{"formula": "orthorhombic Cr₅B₄C₂", "sg": "Cmmm", "xc": "PBE", "largest atomic spin magnetic moment [μ_B]": 1.550}